formula; symmetry; case; method; remark; electron effective mass m* [m_e]
2H-WSSe; P63mc; two-dimensional crystal, 1 layer; PBE+D3(BJ); doubtful; 0.65
ordered W0.5Mo0.5Te0.5S0.5Se; Pm; -; r2SCAN+D3(BJ); doubtful; 0.57